When the surface reaction cyclo[CH2CH2CH2CH2CH2CH2CHCH](ads) → cyclo[CH2CH2CH2CHCH2CH2CHCH](ads) + H(ads) on Pt(111) is calculated with r2SCAN+rVV10//rev-vdW-DF2 (remark: the same calculation in rev-vdW-DF2 missed its lab check), the energy barrier for the surface reaction from the adsorbed initial state is 0.86 eV and the transition-state energy referenced to the vapour-phase reactant is -1.31 eV.
We ran HISS on an O vacancy with added H near the interface of orthorhombic HfO2(100) on amorphous SiO2 (at a depth of 0.3 Å in orthorhombic HfO2, measured from interface 1) (remark: one site in one model; the passivant doesn't stay bonded at the defect; its depth differs with its charge; not checked against measurements) and found that its binding energy with respect to atomic H (positive = exothermic binding), q = +2 → +2 is 0.85 eV, its binding energy with respect to atomic H (positive = exothermic binding), q = 0 → 0 is 1.64 eV, its binding energy (positive if bound) relative to a free H atom (Fermi level at the VBM of orthorhombic HfO2) is 6.54 eV and its binding energy (positive if bound) relative to a free H atom (Fermi level at mid-gap of orthorhombic HfO2) is 3.08 eV.
We ran r2SCAN ΔSCF on r2SCAN+rVV10 geometries on a surface Al atom (bonded to 3 N, and to C of the adsorbate; 1.8 Å below the adsorbate-free surface's top heavy atom) beside reacted ZnEt2 (split into C2H5Zn (on F) and C2H5 (on Al)) on AlN(0001) with 3/4 ML of F (1 ML = one per top-layer Al atom) (adsorbed at a surface density of 1.00 × 10¹⁴ per cm²) (remark: its lab check passed, but had no case like this; the slab has an unscreened polarization field; the slab's own field lowers the top's lines by roughly 0.55 eV against the substrate's; its calibration, in a metal, may not carry over; other products may be lower) and found that its BE(Al 2p3/2) relative to E_vac of the surface prior to adsorption (single-line experimental calibration) is 80.50 eV.
When Ru incorporated on the Al sublattice (Ru(Al)) in alpha-Al2O3 (charge -2, spin 1/2, about C1 symmetry, nucleus: Ru with 6 O at 2.10 to 2.30 Å, part of the defect and with the most spin) is calculated with PBEsol on HSE06 geometries (remark: not checked against measurements; this charge is never the stable one), the ¹⁰¹Ru nuclear quadrupole coupling constant e²qQ/h is -147 MHz.